Formula  Symmetry  Theory  Result
CsSiF5  No. 44  r2SCAN  effective mass of electrons along the crystallographic a axis 0.59 mₑ; me*[001] 0.59 mₑ; me*[010] 0.65 mₑ
Rb3K3HgBr8 (rubidium potassium mercury bromide)  No. 166  r2SCAN+rVV10  in-plane electron effective mass m*ab 0.75 mₑ; me*[001] 0.82 mₑ
SnFe2Br6Cl2  No. 147  r2SCAN+U+rVV10  in-plane electron effective mass m*ab 5.7 mₑ
C11H11NO4  P-1  r2SCAN+rVV10  electron mass 15° off the ab-plane normal 13 mₑ; effective electron mass at 6° to the a direction 19 mₑ